First-principles data

1. Pt3As2 [C2/c]: r2SCAN meta-GGA resistivity–mean free path product along the worst axis 22.1 ×10⁻¹⁶ Ω m²
2. SrAg2In [Pnma]: r2SCAN meta-GGA 4d orbital population per Ag atom (occupied states) 9.8, centroid of the occupied Ag 4d PDOS (EF = 0) -5.07 eV, 5s orbital population per In atom (occupied states) 1.5, centroid of the occupied In 5s PDOS (EF = 0) -5.76 eV, 5p orbital population per In atom (occupied states) 3.0, centroid of the occupied In 5p PDOS (EF = 0) -2.09 eV
3. Ba2Pd3CuSb4 [P-4m2]: r2SCAN meta-GGA absorptive part of the interband relative permittivity at 3 eV 9.6, absorptive part of the interband relative permittivity at 5 eV 7.8
4. defect zinc-blende Si3P4: r2SCAN meta-GGA average Si Bader charge 1.99 e, average P Bader charge -1.49 e
5. NaBaPuCl6 [P-31c]: r2SCAN+U Pu–Cl nearest-neighbor distance 2.74 Å, Na–Cl nearest-neighbor distance 2.79 Å, Ba–Cl nearest-neighbor distance 3.09 Å
6. Ca2BiVO6 [Cmc21]: r2SCAN shifted to the HSE06 gap static index of refraction (electronic only) 2.01, high-frequency relative permittivity 4.04, real part of the complex refractive index at 589 nm 2.06, long-wavelength refractive-index anisotropy 0.095, birefringence at 589 nm 0.106, Abbe number 26
7. KIrPtGe2 [I-4m2], 193Ir Mössbauer spectrum: r2SCAN meta-GGA Ir isomer shift δ (vs. Ir metal) -0.41 mm/s
8. Sc5Zr [P-62m]: r2SCAN meta-GGA Sc–Zr nearest-neighbor distance 3.20 Å, first-neighbor distance r(Sc–Sc) 3.22 Å